DFT results

At the r2SCAN meta-GGA level, TaAl (space group No. 65) shows a Drude plasma energy ħΩ_p of 5.25 eV, a root-mean-square Fermi velocity of 7.16 ×10⁵ m/s, a λ × ρ$_0$ of 13.7 ×10⁻¹⁶ Ω m², a plasma frequency along the direction where it is lowest of 4.42 eV, a maximum plasma energy ħω_p of 6.16 eV and a product of resistivity and electron mean free path along the most favourable axis of 10.5 ×10⁻¹⁶ Ω m². At the r2SCAN meta-GGA level, YPd2Zn5 (space group Immm) shows a Drude plasma energy ħΩ_p of 5.45 eV, a root-mean-square Fermi velocity of 7.25 ×10⁵ m/s, a λ × ρ$_0$ of 12.5 ×10⁻¹⁶ Ω m², a plasma frequency along the direction where it is lowest of 4.71 eV, a maximum plasma energy ħω_p of 5.95 eV and a product of resistivity and electron mean free path along the most favourable axis of 10.5 ×10⁻¹⁶ Ω m². At the r2SCAN meta-GGA level, Nb$_3$Sb$_2$S$_6$ (space group No. 193) shows a Drude plasma energy ħΩ_p of 2.45 eV, a root-mean-square Fermi velocity of 3.71 ×10⁵ m/s, a λ × ρ$_0$ of 32.3 ×10⁻¹⁶ Ω m², a plasma frequency along the direction where it is lowest of 2.17 eV, a maximum plasma energy ħω_p of 2.57 eV and a product of resistivity and electron mean free path along the most favourable axis of 26.4 ×10⁻¹⁶ Ω m². At the r2SCAN meta-GGA level, CaLa2Mg9 (space group R-3m) shows a Drude plasma energy ħΩ_p of 3.01 eV, a root-mean-square Fermi velocity of 3.61 ×10⁵ m/s, a λ × ρ$_0$ of 21.1 ×10⁻¹⁶ Ω m², a plasma frequency along the direction where it is lowest of 2.96 eV, a maximum plasma energy ħω_p of 3.04 eV and a product of resistivity and electron mean free path along the most favourable axis of 20.6 ×10⁻¹⁶ Ω m².